PET-OMAD-S (machine-learned potential) predicts that tetragonal InBP2 (No. 115) (remark: without LO-TO splitting) has a highest Γ-point phonon frequency of 630 cm-1.

CHGNet 0.3.0 (machine-learned potential) predicts that NiAs-type NbS (P63/mmc) (+2% biaxial strain in the (0001) plane) has a lowest zone-center optical phonon frequency (negative if imaginary) of -123.0 cm-1.

AM05 gives tetragonal YAlN2 (No. 123) a lowest zone-center optical phonon frequency (negative if imaginary) of -290.8 cm-1.

MACE-MPA-0 (machine-learned potential) predicts that rhombohedral Na2HCl (No. 166) (under biaxial strain of -0.8% in the (0001) plane) has an average volume per atom of 18.2 Å³/atom.

HSE03 gives monoclinic CuInBr4 (No. 10) a theoretical bandgap of 1.51 eV.

PW91 predicts that TaGe (P63/mmc) (remark: doubtful: it includes the strain energy of another functional's geometry) has an E_form of 0.36 eV atom⁻¹.

PET-MAD-S 1.6 (machine-learned potential) gives trigonal Mg3Hg2ZnTe6 (No. 156) an isotropic shear modulus μ (Hill approximation) of 11.64 GPa, an aggregate Young's modulus Y (VRH) of 31.64 GPa, a stiffness matrix element C11 of 52.87 GPa, a stiffness matrix element C12 of 30.47 GPa, a stiffness matrix element C13 of 25.68 GPa and a stiffness matrix element C33 of 68.37 GPa.

DFT (PBE) gives Al12As9SbP2 (Pm) (-1.2% biaxial strain in the (010) plane) an average volume per atom of 23.1 Å³/atom.

PET-OMAD-S (machine-learned potential) predicts that wurtzite HgS (No. 186) has a compression modulus of 58 GPa. Experimentally, HgS (phase not stated) has a bulk modulus of 68.6 GPa.

DFT (PBE) predicts that La3Re2O10 (C2/m) (remark: doubtful: the average over energy may be far from the value at the Fermi level itself, and can even change the other way) has a density of states within about 0.4 eV of the Fermi energy of 0.183 states/eV per atom.

PBE+D3(BJ) predicts that hexagonal ZrSeTe (No. 187) (+1% [11-20] uniaxial strain) has a ΔE vs. the undeformed cell of 0.366 meV per atom and a tension-positive uniaxial stress of 0.384 GPa.

PET-MAD-S 1.6 (machine-learned potential) gives monoclinic GeSi11 (No. 8) an average volume per atom of 20.4 Å³/atom.

DFT (PBEsol) predicts that tetragonal CoPdSn4 (No. 123) has a theoretical bandgap of 0.00 eV.

rSCAN gives orthorhombic Pt3Pd3GeSi2 (No. 38) (under biaxial strain of +1.2% in the (001) plane) an average volume per atom of 14.9 Å³/atom.

PET-MAD-S 1.6+D3(BJ) (machine-learned potential) gives cubic YPtBi (No. 216) (+2% [111] uniaxial strain) a ΔE vs. the undeformed cell of 2.909 meV per atom and a tension-positive uniaxial stress of 1.880 GPa.

PET-OMAD-S (machine-learned potential) predicts that hexagonal Hf3Ti2Si3 (No. 193) has an average volume per atom of 16.7 Å³/atom.